hybrid DFT (HSE06) predicts that Ti2Au3 (P4/nmm) has a formation energy of -0.45 eV atom⁻¹.

MACE-MPA-0 (machine-learned potential) predicts that W2TiCr3 (Amm2) has a formation energy of 0.03 eV atom⁻¹.